MgNiIn in Fddd; DFT-r2SCAN; abs(C_Q) for Ni: 12.6 MHz; highest NQR transition frequency for Ni: 6.32 MHz; electric field gradient V_zz at In: -15.4 ×10²¹ V/m²; asymmetry parameter η of the In EFG tensor: 0.55; abs(C_Q) for In: 287 MHz; highest NQR transition frequency for In: 46.6 MHz
CeCo₄B in P6/mmm; DFT-r2SCAN; theoretical density: 8.66 g/cm³
Sr₅CaTe₆ in C2/m; r2SCAN+rVV10; G-modulus: 23.8 GPa; Young's modulus: 58.9 GPa; negative ratio of transverse to axial strain: 0.24; theoretical density: 4.76 g/cm³; B: 37.4 GPa; universal anisotropy factor A_U: 0.92
filled skutterudite Co₄GaSb₁₂; DFT-r2SCAN; calculated E_g^SOC: 0.00 eV
ordered Ti₂Ga₂.₅Al₀.₅ in P4/m; DFT-r2SCAN; partial DOS of Ti 3d states at E_F per eV and Ti atom: 0.99; partial DOS of Ga 4s states at E_F per eV and Ga atom: 0.020; partial DOS of Ga 4p states at E_F per eV and Ga atom: 0.15; partial DOS of Al 3p states at E_F per eV and Al atom: 0.15
MgZr₂Ni₂ in P4/mbm; DFT-r2SCAN; real part of the dielectric constant at a wavelength of 633 nm: -0.92; Im(ε) at 633 nm: 21
Yb₂Te₄O₁₁ in C2/c; DFT-r2SCAN; nearest-neighbour bond length d(Te–O): 1.84 Å; nearest-neighbour bond length d(Yb–O): 2.21 Å
TiCo₂Rh in P4/mmm; DFT-r2SCAN; elastic stiffness C11: 272 GPa; elastic stiffness C12: 229 GPa; elastic stiffness C13: 140 GPa; elastic stiffness C33: 239 GPa; elastic stiffness C44: 126 GPa; elastic stiffness C66: 128 GPa
LaMgPd₄Sb₂ in R3̄m; DFT-r2SCAN; real part of the dielectric constant at a wavelength of 633 nm: -3.0; Im(ε) at 633 nm: 12
La₃Te₂S in P3̄m1; r2SCAN+rVV10; partial DOS of La 5d states at E_F per eV and La atom: 0.93; partial DOS of La 4f states at E_F per eV and La atom: 0.22; partial DOS of Te 5s states at E_F per eV and Te atom: 0.003; partial DOS of Te 5p states at E_F per eV and Te atom: 0.085; partial DOS of S 3p states at E_F per eV and S atom: 0.052
La₂Pt₂O₇ in Fd3̄m; DFT-r2SCAN; 2p orbital population per O atom (occupied states): 4.8; normalized first moment of the occupied O 2p projected density of states about the VBM: -3.43 eV
C₁₈H₁₆FNO₂S₂ in P1̄; r2SCAN+rVV10; average atomic basin volume of carbon from Bader analysis: 10.2 Å3; average atomic basin volume of hydrogen from Bader analysis: 6.4 Å3; average atomic basin volume of oxygen from Bader analysis: 18.5 Å3; average atomic basin volume of nitrogen from Bader analysis: 14.8 Å3; average atomic basin volume of sulfur from Bader analysis: 16.4 Å3; average atomic basin volume of fluorine from Bader analysis: 16.4 Å3
Ca₄Zn₃Si in Pmm2; DFT-r2SCAN; density of states at the Fermi level: 0.55 per eV per atom
La₂Cu₂AsO₂Se in P4mm; DFT-r2SCAN; free-carrier plasma energy without interband screening: 2.45 eV; unscreened plasma energy (minimum over polarisation directions): 0.36 eV; lowest plasmon excitation energy: 14.27 eV; total solar absorptance of an opaque surface: 71 %; T_vis of a 10 nm film: 78 %; bandwidth of hyperbolic dispersion: 0.83 eV
Ba₂RuO₂Se₂ in C2/m; DFT-r2SCAN; average volume per atom: 22.2 Å^3/atom
Sc4ZnS2 in Cmcm; DFT-r2SCAN; 3d orbital population per Sc atom (occupied states): 2.0; mean energy of the filled scandium 3d states measured from the Fermi level: -2.11 eV; 3d orbital population per Zn atom (occupied states): 9.9; mean energy of the filled zinc 3d states measured from the Fermi level: -7.12 eV; 3p orbital population per S atom (occupied states): 4.7; mean energy of the filled sulfur 3p states measured from the Fermi level: -5.43 eV
CH4LaNaO7P2 in P21/c; r2SCAN+rVV10 shifted to the HSE06 gap; threshold energy for direct absorption of 1 per micrometer: 7.21 eV; calculated blueshift of the absorption onset from the bandgap: 0.15 eV; threshold energy for direct absorption of 10 per micrometer: 7.41 eV; α at 589 nm (direct transitions only): 0.00 per μm; ideal solar cell efficiency for a 0.5 μm thick absorber with direct absorption only: 0.0 %
ScHfWO₆ in P4₂nm; r2SCAN+U; energy separation to the next valence band of the same spin: 0.00 eV
Nb₄VO₁₂ in P1; r2SCAN+U; average atomic basin volume of niobium from Bader analysis: 9.3 Å3; average atomic basin volume of vanadium from Bader analysis: 7.1 Å3; average atomic basin volume of oxygen from Bader analysis: 14.2 Å3
SrZn₂InSn in I4mm; DFT-r2SCAN; free-carrier plasma frequency: 4.64 eV; root-mean-square Fermi velocity: 9.25 ×10⁵ m/s; product of resistivity and mean free path: 22.6 ×10⁻¹⁶ Ω m²; lowest Drude plasma frequency: 3.14 eV; maximum plasma energy ħω_p: 5.23 eV; figure of merit ρλ along the optimal transport axis: 18.3 ×10⁻¹⁶ Ω m²
Mg₃ZrRh₄ in R3̄m; DFT-r2SCAN; elastic stiffness C11: 233 GPa; elastic stiffness C12: 102 GPa; elastic stiffness C13: 90.6 GPa; elastic stiffness C33: 247 GPa; elastic stiffness C44: 62.8 GPa; elastic stiffness C14: -6.5 GPa
BaPt₃P₂ in C2/m; DFT-r2SCAN; elastic stiffness C44: 63.1 GPa; elastic stiffness C55: 58.4 GPa; elastic stiffness C66: 17.5 GPa; elastic stiffness C15: 37.2 GPa; elastic stiffness C25: -20.9 GPa; elastic stiffness C35: -32.2 GPa
V₃C₂As in P6₃/mmc; DFT-r2SCAN; bandwidth of hyperbolic dispersion: 0.00 eV; mean interband ε″ (800–2500 nm): 45
ordered RbI₀.₈Br₀.₂ in I4/mmm; r2SCAN+rVV10; electron DOS mass m_de: 0.36 mₑ; N_C (300 K): 5.5e+18 per cm³; CB1–CB2 separation: 0.53 eV; m_h*: 2.6 mₑ; density-of-states mass m_d* for holes: 3.9 mₑ; N_v at room temperature: 2e+20 per cm³